First-principles data

Compound	Space group	Case	Method	Remark	Result
amorphous InGaZnO4 of low density (4.75 g/cm³)	-	In atom (neighbours O at 2.11, 2.11 and 2.14 Å; nearest metal Zn at 3.33 Å; 2.36 Å from the defect) with the most spin in its sphere at an O vacancy (charge +1; the missing O was bonded to 1 In, 1 Ga and 2 Zn; nearest metals Zn at 2.1 Å, Ga at 2.2 Å, In at 2.4 Å, Zn at 2.9 Å and Zn at 2.9 Å)	HSE06 on r²SCAN geometries	a learned potential made the glass; this form is never the stable one in HSE06	s-orbital spin population in the atom's PAW sphere 0.245 electrons; on-site p spin magnetisation within the PAW radius 0.095 electrons; d contribution to the atomic spin moment inside the PAW sphere 0.002 electrons
w-Al0.67Sc0.33N:B with B at 16.7% of cation sites	-	(0001) growth plane, +1% biaxial strain, one quasi-random Al24Sc16B8N48 simulation cell, free of domain walls	r²SCAN+rVV10	this method missed its lab check	d33,f along the film normal 14.40 pm/V
organosilicate glass (SiCOH) with 25% of the bridging O atoms replaced by CH2 (Si32C16O48H32 supercell)	-	one CO2 molecule, bottleneck of the migration path in one cell (ring of 7 Si, 7 O), centred 2.45 Å from the nearest unperturbed host atom, with a shortest contact of 2.58 Å between O and H	transition-state theory on r²SCAN+rVV10	not checked against measurements; the glass is a bond-switching model; may hold only below about 10^4 Pa; uncertain by an order of magnitude or more; a real film may be far more permeable	log₁₀[P/(mol m⁻¹ s⁻¹ Pa⁻¹)] (that cell, dilute gas, 25 °C) -17.8
amorphous Ga2O3 (a-Ga2O3)	-	O atom (bonded to 3 Ga; 2.91 Å from the defect) at an O vacancy holding one H (charge +1; as H on metal; the missing O was bonded to 3 Ga; nearest metals Ga at 1.9 Å, Ga at 2.2 Å, Ga at 2.3 Å, Ga at 3.3 Å and Ga at 3.7 Å)	DFT (r2SCAN)	such values missed their lab check; a learned potential made the glass	¹⁷O NMR quadrupolar coupling parameter C_Q 6.26 MHz; asymmetry parameter of the nuclear quadrupole interaction 0.18
F occupying the oxygen site in amorphous 2:1:2 In-Ga-Zn oxide	-	O site with d(O–Ga) = 1.90 Å and d(O–Zn) = 2.05, 2.05, 2.05 Å in the defect-free cell	DD-PBE0	a learned potential made the glass; not checked against measurements; one site in one model	incorporation energy of ½F2 into the O vacancy (initial charge 0, final charge +1, Fermi energy at the CBM, negative if exothermic) -4.77 eV; incorporation energy of ½F2 into the O vacancy (initial charge +2, final charge +1, Fermi energy at the CBM, negative if exothermic) -4.56 eV
H loss from CHNH* to give HCN* and H* on the Si-terminated (210) facet of TiSi (axis convention b < c < a)	-	-	RPBE//rev-vdW-DF2	not checked against measurements	reaction energy with each species adsorbed separately 0.24 eV
an extra H atom in amorphous Ta4N5	-	in one cell, at the highest saddle of the easiest endless path, with nearby atoms Ta 1.72, Ta 1.80, Ta 2.00 Å away	DFT (r2SCAN)	a learned potential made the glass; no mode is imaginary here, as the unstable one also moves the host	lowest of the three normal-mode frequencies of hydrogen in a rigid host 328 cm^-1; rigid-host ν_vib(H) for the middle of the three modes 1644 cm^-1; vibrational frequency ν_max of H (highest of 3 modes, fixed host) 2190 cm^-1
wurtzite CoO(0001) with 5.7 bridging OH per nm² (a model of cobalt's native oxide) versus amorphous SiO2 with 4.1 OH per nm²	-	initial uptake of HfCl4 after the inhibitor butanethiol (100 Pa; a layer with a one-molecule gap in each cell wherever it stays), p_precursor = 10 Pa	transition-state theory on HSE06-D3(BJ)//r²SCAN+rVV10 (no better than guessing on published processes)	r2SCAN+rVV10 missed its lab check on sticking probabilities; first steps on ideal surfaces, not a film's selectivity; one patch of a glass that a learned potential made; the limits are for a further step that takes 1 s or no time; the slab has a lower form; this approach missed its lab check on selectivity; uptake on oxidised Co is rough	lower-bound estimate of the decadic logarithm of the uptake-rate ratio of oxidised Co to SiO2 at 150 °C -7.1; upper limit of log10 of the uptake rate on oxidized Co over that on SiO2 at 150 °C 0.0
free pair of neutral boron and cesium atoms	-	classical trajectories on the repulsive branch of the lowest potential curve found, at the stated c.m. energy	scalar-relativistic ωB97M-V	not checked against measurements	momentum-transfer cross section at 100 eV 3.11 Å²; momentum-transfer cross section at 300 eV 1.65 Å²
TiO2 in the rutile structure	-	(100) film strained 25% of the way to the lattice of RuO2, space group Pnnm	DD-PBE0 on r²SCAN+rVV10 geometries	not checked against measurements; its symmetry isn't settled	calculated band gap E_g 2.96 eV
near-interfacial V_O in an amorphous SiO2/InGaZnO4 bilayer, both layers amorphous	-	interface 1, depth 3.3 Å into a-InGaZnO4, CN(Ga) = 1, CN(In) = 1, CN(Zn) = 2	TASK	one site in one model; shallow levels aren't counted; includes a wider rearrangement of the stack; a lower structure may be missing	stable charge state q at E_F = E_V (amorphous InGaZnO4) 2 e; stable charge state at the CBM of amorphous InGaZnO4 0.00 e
formation of the CF3CO⁺/H⁻ ion pair in electron collisions with free CF3CHO molecules	-	parent molecule: trifluoroacetaldehyde	CCSD(T)//ωB97X-D3(BJ)	not checked against measurements	minimum energy thermochemically required for the reaction at 0 K 11.75 eV
the gas-phase dissociative ionization e⁻ + GaMe2Et → GaMe2 + C2H5⁺ + 2 e⁻	-	-	ωB97M-V//ωB97X-D3(BJ)	not checked against measurements	minimum energy thermochemically required for the reaction at 0 K 11.00 eV
Hf5GaSn3	P63/mcm	r2SCAN structure	hybrid DFT (HSE06)	-	ρλ along the a axis at constant λ 29.5 ×10⁻¹⁶ Ω m²; resistivity–mean free path product for transport along c, constant-λ approximation 13.0 ×10⁻¹⁶ Ω m²; product of bulk resistivity and electron mean free path ρ_0λ (constant λ, conductivity averaged over directions) 20.7 ×10⁻¹⁶ Ω m²
single arsenic atom substituted into the iridium lattice 2.2 Å beneath the (111) face	-	-	BEEF-vdW on rescaled rev-vdW-DF2 geometries	the same calculation in rev-vdW-DF2 missed its lab check on pure metals	E_subst for As replacing Ir, with μ(As) = E(AsH3, gas) − (3/2)E(H2, gas) and μ(Ir) = E(solid Ir) per atom 0.45 eV; energy of segregation from the corresponding site 4.4 Å deep to this site (negative if favorable) -0.33 eV
amorphous HfO2 with 6.7 F/nm²	-	reaction Hf(NH3)* + 4 F* → Hf vacancy + HfF4(NH3)(g) at a top Hf atom (originally bonded to 5 F and 1 O), periodic surface cell, 1.19 nm² in area	rev-vdW-DF2//r²SCAN+rVV10	not checked against measurements; a state may be metastable; one patch of a glass that a learned potential made; the surface is metastable, as it has a lower form	E_des of the etch product 3.65 eV
free pair of neutral neon and phosphorus atoms	-	spin treatment: unrestricted, state: lowest found	scalar-relativistic r²SCAN	-	expectation value of the total spin-squared operator S² at r = 2.4 Å 3.75; expectation value of the total spin-squared operator S² at r = 2.6 Å 3.75; expectation value of the total spin-squared operator S² at r = 2.8 Å 3.75; expectation value of the total spin-squared operator S² at r = 3 Å 3.75
rupture of the Si–N linkage upon H2F3⁻ attack on Si(OH)3–NH2 (a molecular model of silicon nitride) in aqueous media	-	explicit solvation by 3 further H2O, 1 mol dm⁻³ etchant, by an associative mechanism	LC-ωPBE-D3(BJ)/SMD//B3LYP-D4	this method missed its lab check; ωB97M-V's Si-N barriers are far below those from measured etch rates	ΔG‡ at 25 °C (maximum rise in G from the reactants or any prior minimum) 23.9 kJ/mol; log10(k_Eyring/s⁻¹) per bond at 25 °C with 1 mol/L etchant 8.6
CH3C(CH3)CH3/Ru(10-15)	-	-	r²SCAN+rVV10//rev-vdW-DF2	the same calculation in rev-vdW-DF2 missed its lab check	formation energy with CH4(g) and H2(g) as reference states 1.59 eV
amorphous In-Zn oxide (In:Zn = 1:5)	-	Zn atom (bonded to 4 O; 3.28 Å from the defect) at an O vacancy holding two H (charge 0; as two H on metals; the missing O was bonded to 1 In and 3 Zn; nearest metals Zn at 2.0 Å, Zn at 2.1 Å, In at 2.4 Å, Zn at 2.6 Å and Zn at 2.6 Å)	DFT (r2SCAN)	not checked against measurements; a learned potential made the glass; with the core hole its sign may differ	initial-state ΔBE(Zn 1s) vs. the Zn mean in the defect-free film -0.23 eV; defect-induced initial-state shift in the Zn 1s binding energy of the same atom -0.14 eV
the reaction Rh(acac)(CO)2* → Rh(CO)2* + acac* on Rh(111)	-	acac: acetylacetonate	r²SCAN+rVV10//rev-vdW-DF2	the same calculation in rev-vdW-DF2 missed its lab check; the barrier may be too low, as DFT didn't follow the whole path; DFT didn't follow the whole path; the slab's lower magnetic state isn't used	activation energy from the adsorbed reactant 0.95 eV; transition-state energy relative to the gas-phase reactant -2.99 eV
(10-11) symmetric tilt grain boundary about the [1-210] axis in hcp Re	-	-	LAK + Landauer transport	the same calculation in r2SCAN missed its lab check	Sharvin-corrected specific resistance 0.691 fΩ m²; mean electron reflectance 43.9 %; area-normalized Landauer conductance 0.6344 ×10¹⁵ S/m²
tetragonal BaTiO3(001) thin film (space group P4mm) with aluminum (001) top and bottom electrodes shorted together	-	17 cation planes thick, ending in TiO2, fcc Al strained to fit the film, abrupt single-domain model	r²SCAN+rVV10	not checked against measurements	minimum in-plane principal strain applied to the electrode to match the film (positive for tension) -0.5 %; upper principal value of the electrode's lattice-mismatch strain when fitted to the film (positive if stretched) -0.5 %
clean p(2×2)-reconstructed Si(100) surface with asymmetric dimers	-	band of the umbrella of CH3 bonded to Si (3 modes per cell) at the reacting site after the step SiMe3Cl → SiMe3* + Cl*, computational cell 1.2 nm² in area	DFT (PBEsol)	not checked against measurements; the product may have lower forms	absolute IR intensity A per cell (E-field perpendicular to the surface) 8.1 km/mol